Calculated properties

At the HSE06 level, Mn on Si's site in 3C-SiC (space group F-43m) (3C polytype, charge 0, spin 3/2, about Cs symmetry, nucleus: Si with 4 C at 1.88 to 1.89 Å, 3.09 Å from the atom with the most spin, mean of 2 alike, the lower in isotropic coupling's size of 2 such) (remark: the isotropic part lacks core polarization) shows a ²⁹Si A-tensor principal component of least magnitude of -9.55 MHz, a ²⁹Si hyperfine parameter A_2 (principal values ordered by magnitude) of -9.76 MHz and a largest-magnitude principal value of the ²⁹Si hyperfine tensor of -11.9 MHz.